With r2SCAN+rVV10, we obtain for Ni₃Cu₇ (R-3m) a B_0 of 187 GPa.
Calculations on CeIrCu (Imma) with r2SCAN yield a B_0 of 140 GPa.
With r2SCAN+rVV10, we obtain for CsRbS (P4/nmm) a B_0 of 18 GPa.
Calculations on FeCoSn₄ (I422) with r2SCAN yield a B_0 of 83 GPa.
Calculations on In₄SbS₃ (I4/mmm) with r2SCAN+rVV10 yield a B_0 of 67 GPa.
Calculations on CdSc2Se4 (Fd-3m) with r2SCAN yield a B_0 of 64 GPa.
Calculations on Sc3PN (Pnma) with r2SCAN yield a B_0 of 127 GPa.
With r2SCAN, we obtain for Ba₃Ag₂S₄ (C2/c) a B_0 of 46 GPa.
Calculations on β-CuNb₂O₆ with r2SCAN+U yield a B_0 of 142 GPa.
With r2SCAN, we obtain for Hf₂C (Fd-3m) a B_0 of 153 GPa.
Calculations on L12 HoAl₃ with r2SCAN yield a B_0 of 85 GPa.
With r2SCAN, we obtain for Mg₂CdZnO₄ (I-42m) a B_0 of 125 GPa.
With r2SCAN, we obtain for Nb₂NiAs (P2₁/m) a B_0 of 206 GPa.
Calculations on wurtzite TlAs with r2SCAN+rVV10 yield a B_0 of 48 GPa.
Calculations on Y₂Te₅ (Cmcm) with PBEsol yield a B_0 of 46 GPa.
Calculations on In₂Cr₃O₈ (C2/m) with r2SCAN+rVV10 yield a B_0 of 193 GPa.
With r2SCAN, we obtain for Y₂Sc₄O₉ (P-3c1) a B_0 of 172 GPa.
With r2SCAN+rVV10, we obtain for GeBr2F2 (C2/c) a B_0 of 9 GPa.
Calculations on MoO(PO₄) (Cc) with r2SCAN+U yield a B_0 of 65 GPa.
Calculations on MnCo₅Al₆ (P4/mmm) with r2SCAN yield a B_0 of 155 GPa.
With r2SCAN+rVV10, we obtain for Ba3Pd2As3 (Cmcm) a B_0 of 55 GPa.
With r2SCAN, we obtain for ScPt₂Si (Pnma) a B_0 of 183 GPa.
With r2SCAN+rVV10, we obtain for AgB₂₆N₂₇ (Cm) a B_0 of 128 GPa.
With r2SCAN, we obtain for La₃Ni₂Ga₃ (C2/m) a B_0 of 65 GPa.
In experiments on Hf3N4 (cubic (c-Hf3N4), I-43d), the bulk modulus is 227 GPa. With r2SCAN, we obtain for Hf3N4 (I4/mmm) a B_0 of 239 GPa.
With PBEsol, we obtain for Zr2TiN3 (Immm) a B_0 of 271 GPa.
Calculations on Ca₂AuP (R-3m) with r2SCAN+rVV10 yield a B_0 of 43 GPa.
With r2SCAN+rVV10, we obtain for Y5SiTe4 (I4/m) a B_0 of 66 GPa.
With PBEsol, we obtain for GaZr₃Te₃ (P2₁/m) a B_0 of 62 GPa.
Calculations on BiScTe₃ (R3m) with r2SCAN+D4 yield a B_0 of 29 GPa.
Calculations on Ta₇V₆ (R-3m) with r2SCAN yield a B_0 of 208 GPa.
Calculations on Zn2Ni3SbO8 (R-3m) with r2SCAN yield a B_0 of 178 GPa.